DFT results

crystal & case & theory & remark & NQCC C_Q for ¹⁷O [MHz] & quadrupolar asymmetry parameter ηQ \\
\hline
InGaZnO₄ (amorphous, low density, 5.53 g/cm³) & O atom (of a hydroxyl; neighbours In at 2.12 Å (which has 6 O), In at 2.23 Å (5 O), In at 2.58 Å (5 O); H at 0.978 Å; 0.98 Å from the defect) at interstitial H (charge -1; as a hydroxyl; nearest metals Ga at 2.4 Å, In at 2.6 Å, In at 2.7 Å, Ga at 2.7 Å and Ga at 2.9 Å) & DFT-r2SCAN & such values missed their lab check; a learned potential made the glass; metals trap two of the electrons, and in HSE06 such forms are almost never as stable as charge +1; the sign means little, as η is near 1 & -4.95 & 0.93 \\